Computed values

(111)-oriented CoSi2 with a bare surface ending in the atomic planes Si, Co, Si, surface Co atom (bonded to 7 Si, and to Cl of the adsorbate; 0.5 Å below the adsorbate-free surface's top heavy atom) beside reacted SiMe2Cl2 (split into C2H6ClSi (on Co) and Cl (on Co and Si)), surface concentration Γ = 0.91 nm⁻² | r2SCAN ΔSCF on r2SCAN+rVV10 geometries (remark: its lab check passed, but had no case like this; its calibration, in a metal, may not carry over; other products may be lower) | cobalt 2p3/2 electron binding energy below the Fermi level after calibration against a single experimental peak 778.27 eV
clean Co(0001) surface, surface Co atom (bonded to 9 Co, and to O of the adsorbate; 0.1 Å above the adsorbate-free surface's top heavy atom; one of 3 alike) beside reacted N2O (split into N2 (on Co) and O (on Co)), surface concentration Γ = 1.19 nm⁻² | PBEsol ΔSCF on r2SCAN+rVV10 geometries (remark: its calibration, in a metal, may not carry over; other products may be lower; about the mean of a spin-split line) | cobalt 2p3/2 electron binding energy below the Fermi level after calibration against a single experimental peak 778.34 eV